DFT results

Formula & Space group & System & Theory & Result \\
\hline
B4PAs2Sb & R3m & - & GFN1-xTB (tight binding) & directionally averaged hole effective mass (harmonic mean) 0.215 m₀; polycrystalline shear modulus in the Voigt-Reuss-Hill approximation 114.1 GPa; Hill Young's modulus EH 272.8 GPa; C11 316.5 GPa; C12 70.20 GPa \\
Cu2GeS3 & Imm2 & -2.25% uniaxial strain along [010] & r2SCAN & lowest q = 0 optical phonon frequency ν_opt (minus sign if imaginary) 68.19 cm^-1 \\
Cs2PbI4 & C2/m & - & r2SCAN & calculated lowest direct bandgap 2.983 eV \\
TaPd5 & Cmmm & - & HSE12s+SOC & density of states N(E) averaged over approximately EF ± 0.2 eV 0.369 states/eV per atom \\